DFT results

According to r2SCAN, Ti3PdIn4 (P4/mmm) has a net magnetic moment μ of 0.0 μB per atom. According to r2SCAN, ScNbRu2 (P4/mmm) has a maximum ρλ over the transport axes of 26.5 ×10⁻¹⁶ Ω m². According to r2SCAN, WCr3Ni12 (P4/mmm) has a net magnetization of 0.55 T and a spin polarization P at the Fermi energy of 88 %. At the r2SCAN level, AgZn8Ga5 (I-4) shows an Ag 4d electron count per atom (filled states) of 9.8, an Ag 4d-band center vs. EF (occupied states) of -5.21 eV, a Zn 3d electron count per atom (filled states) of 10, a Zn 3d-band center vs. EF (occupied states) of -7.85 eV, a Ga 4s electron count per atom (filled states) of 1.4 and a Ga 4s-band center vs. EF (occupied states) of -6.51 eV. According to r2SCAN, ZrCo2RuB (P4/mmm) has a mean Zr Bader volume of 12.7 Å^3, a mean Co Bader volume of 12.6 Å^3, a mean Ru Bader volume of 16.9 Å^3 and a mean B Bader volume of 7.2 Å^3. At the r2SCAN level, Sc4CSe2S (P2/m) shows an EFG tensor eigenvalue Vzz for C of -0.29 ×10²¹ V/m², an EFG asymmetry parameter η at the C site of 0.05, an EFG tensor eigenvalue Vzz for S of -1.29 ×10²¹ V/m², an EFG asymmetry parameter η at the S site of 0.91, an abs(CQ) for S of 2.16 MHz and a highest-frequency S NQR line of 1.22 MHz. At the r2SCAN level, Mg3Au2Zn2P4 (P-3m1) shows a maximum ρλ over the transport axes of 134 ×10⁻¹⁶ Ω m². According to r2SCAN, ScPd2 (Pnma) has an electronic density of states at the Fermi level N(EF) of 0.41 per eV per atom.